Compound; Symmetry; Theory; Remark; Formation enthalpy [eV/atom]
orthorhombic PZT 50/50 (Pb2ZrTiO6); Pmm2, No. 25; LDA; doubtful: it includes the strain energy of another functional's geometry; -2.7